r2SCAN predicts that Hf₄TiC₅ (space group I4/m) has an E_form of -1.04 eV per atom. r2SCAN gives Ba₂PtAu (space group Amm2) an E_form of -0.83 eV per atom.